DFT results

DFT (LDA) predicts that K<sub>2</sub>PtSSe (Pmmm, no. 47) has a unit-cell parameter a of 3.651 Å, a lattice parameter b of 7.013 Å, a c lattice constant of 9.337 Å, a density of 5.338 g cm⁻³, an average nearest-neighbour interatomic distance of 2.721 Å and a shortest center-to-vertex distance in the Pt coordination polyhedron of 2.365 Å.
DFT-PBEsol predicts that Mo<sub>3</sub>O (P-31c, no. 163) (pressure: 3 GPa) has a unit-cell parameter a of 4.954 Å, a c lattice constant of 9.741 Å, a density of 9.748 g cm⁻³, an average nearest-neighbour interatomic distance of 2.148 Å, a shortest center-to-vertex distance in the O coordination polyhedron of 2.143 Å and a longest O–X distance (X = first-shell neighbor) of 2.181 Å.
PBE+U gives MnGaBO4 (Ccc2) a unit-cell parameter a of 8.167 Å, a lattice parameter b of 14.98 Å and a c lattice constant of 5.822 Å.
DFT-PBE predicts that hexagonal close-packed potassium metal has a unit-cell parameter a of 4.657 Å, a c lattice constant of 7.797 Å, a density of 0.886 g cm⁻³ and an average nearest-neighbour interatomic distance of 4.657 Å. As measured, K (bcc, Im-3m) has a density of 0.855 g/cm³ (293 K).